{"formula": "antipolar orthorhombic (Pbca) ZrO2 with Ca on 6.25% of the cation sites and compensating vacancies on 3.12% of the O sites", "case": "clamped to the polar phase's (001) plane at +2% biaxial strain, in its own lowest orientation, one quasi-random Zr30Ca2O62 cell", "xc": "r²SCAN+rVV10", "average QTAIM atomic charge of Ca [e]": 1.59, "average QTAIM atomic charge of Zr [e]": 2.68, "average QTAIM atomic charge of O [e]": -1.35}
{"formula": "GaN", "case": "Li_{Ga}-Si_{Ga} pair, charge +1, spin 1, about C1 symmetry, nucleus: Ga with 4 N at 1.92 to 1.98 Å, 1.94 Å from the atom with the most spin", "xc": "PBEsol on HSE06 geometries", "e²qQ/h for ⁶⁹Ga [MHz]": -14.0, "Voronoi spin population of the atom [electrons]": -0.001}
{"formula": "ZnO", "case": "Cu_{Zn} center, q = +1, S = 2/2, without phonon–carrier scattering, n_def = 1×10²⁰ cm⁻³", "xc": "r²SCAN + T-matrix and Boltzmann transport", "remark": "this method missed its lab check on dopants that give free carriers; the defect's scattering is probably a little low; leaves out scattering by the defect's spin or reorientation; the change in the bonds probably reaches beyond the atoms calculated; the longest shear waves are probably too slow; sensitive to a small gap between the defect's levels", "average phonon-defect relaxation rate 1/τ at 0.5 THz, force-constant change only [ns⁻¹]": 0.047, "average phonon-defect relaxation rate 1/τ at 1 THz, force-constant change only [ns⁻¹]": 0.60}
{"formula": "baddeleyite (ZrO2)", "case": "La_{Zr}-Ta_{Zr} pair, charge -1, spin 1/2, about C1 symmetry, nucleus: O with 1 Zr at 2.02 Å, 1 Ta at 2.03 Å and 1 La at 2.41 Å, 2.03 Å from the atom with the most spin", "xc": "HSE", "N_p↑ − N_p↓ in the atom's PAW sphere [electrons]": -0.002}
{"formula": "NH3* → NH2* + H* on Ir(211) already carrying 1.8 × 10¹⁴ CH2CHCH2/cm²", "case": "surface cell area 1.09 nm²", "xc": "harmonic transition-state theory on r²SCAN+rVV10//rev-vdW-DF2", "remark": "the same calculation in rev-vdW-DF2 missed its lab check on clean surfaces' barriers", "log10 of the rate constant of the forward reaction in s⁻¹ at 200 °C": 4.3, "log10 of the rate constant of the forward reaction in s⁻¹ at 300 °C": 5.8, "log10 of the rate constant of the forward reaction in s⁻¹ at 400 °C": 6.9, "log10 of the reverse rate constant in s⁻¹ at 300 °C, per site at unit coverages": -1.4}
{"formula": "Al,Nb-codoped polar orthorhombic HfO2 (Pca2₁) with 6.25% Al and 6.25% Nb on the cation sites", "case": "film orientation (001), biaxial strain 0%, one Hf28Al2Nb2O64 SQS, switching path: uniform, via Pbcm, oxygen through the cation planes", "xc": "r²SCAN", "remark": "the same calculation in r2SCAN+rVV10 missed its lab check; real films switch at far lower fields", "E_c,int from the path's maximum slope, forward direction [MV/cm]": 17.7, "intrinsic coercive field for backward switching, from the steepest slope of the energy path [MV/cm]": 18.6}
{"formula": "In3AlAs4", "sg": "P-43m, No. 215", "case": "Li_{Al} center, ordered alloy", "xc": "r²SCAN+rVV10", "remark": "this charge state isn't settled", "r_min(Li–As), charge state q = -1 [Å]": 2.44, "Li displacement from the ideal lattice site, charge state -1 [Å]": 0.05}
{"formula": "the reaction AlH(CH3)2* → AlH(CH3)* + CH3* on Al/Sc-terminated Al3Sc(111) precovered with 4.3 N(CH3)2 per nm²", "case": "1.16 nm² cell", "xc": "rev-vdW-DF2", "remark": "this method puts whole depositions too far uphill; the layer rearranges into a higher form than its reference, and a lower one may exist", "ΔE_rxn (species adsorbed separately) [eV]": -0.07}
{"formula": "HfO2 (amorphous, bare surface)", "case": "surface Hf atom (bonded to 5 O, and to O of the adsorbate; 1.9 Å below the adsorbate-free surface's top heavy atom) beside reacted EtOH (split into C2H5O (on Hf) and H (on O)), surface coverage 0.84 nm⁻²", "xc": "PBEsol ΔSCF on r²SCAN+rVV10 geometries", "remark": "its lab check passed, but had no case like this; one small patch, and a learned potential made the glass; other products may be lower; less sure for a transition metal in a compound", "Hf 4f7/2 CLS relative to the substrate component [eV]": -0.19}
{"formula": "elementary step CH2CHCH* → CHCHCH* + H* on the Al/Cu-terminated η2-CuAl(001) surface, with cell axes ordered b < c < a", "xc": "r²SCAN+rVV10//rev-vdW-DF2", "remark": "not checked against measurements", "ΔE_rxn (species adsorbed separately) [eV]": 0.34}
{"formula": "initially bare 4H-SiC(11-20), after adsorbing 0.9 O per nm²", "case": "reaction H2O(g) → O(surface) + H2(g), 1.07 nm² cell", "xc": "r²SCAN+rVV10", "remark": "this method missed its lab check on metals; a rebuilt layer, which a real surface needn't reach; this coverage is unstable against its neighbours, or a lower structure was missed", "cumulative average reaction energy up to this coverage, starting from zero [eV]": -0.39}
{"formula": "polar orthorhombic (Pca21) HfO2 with La on 6.25% of the cation sites and Ta on 6.25% of the cation sites", "case": "(001) film at 0% biaxial strain, one quasi-random Hf28La2Ta2O64 cell, uniform polarization reversal with oxygen crossing the cation planes, through Pbcm", "xc": "HSE06 on r²SCAN+rVV10 geometries", "calculated VBM–CBM gap (at the transition state) [eV]": 5.22}